Formula & Space group & Case & Method & Remark & Result \\
\hline
MgPd2As & Pnma, no. 62 & - & PET-MAD-S 1.6 (machine-learned potential) & - & formation energy -0.61 eV/atom \\
Y2PdGe(010) slab & P2_1/m, no. 11 & t_film = 12.8 Å & DFT (r2SCAN) & - & density of states within about 0.2 eV of the Fermi level 0.324 states/eV per atom \\
SnGeSiO6 & P312, no. 149 & - & DFT (PBEsol) & - & formation energy -2.07 eV/atom \\
SrScIn & - & (100) film, about 7 Å thick (on the ordered crystal's own axes), with Mg for the outermost In & DFT (PBEsol) & - & density of states within about 0.2 eV of the Fermi level 1.375 states/eV per atom \\
PbSnS2 & P-3m1 & (10-10) surface, 11.9 Å film & DFT (r2SCAN) & - & electron affinity 3.86 eV \\
ZrNi4In & F-43m, no. 216 & cobalt substitutional on nickel, substituted fraction x = 1/16 & vdW-DF-C09 & doubtful: it includes the strain energy of another functional's geometry & substitution energy 0.27 eV \\
Sr2Cu4AlGe3 & P-4m2, no. 115 & neutral germanium monovacancy (4-fold site), supercell size: 30 atoms & DFT (PBEsol) & - & density of states within about 0.4 eV of the Fermi level 0.464 states/eV per atom \\
K2YBiS4 & P2/m, no. 10 & antimony substitutional on bismuth, substituted fraction x = 1/4 & DFT (r2SCAN) & - & lattice constant a 7.097 Å; lattice constant b 4.071 Å; lattice constant c 7.687 Å; mean distance from the doped site to its 6 nearest neighbours 2.785 Å; change in volume per atom -0.548 % \\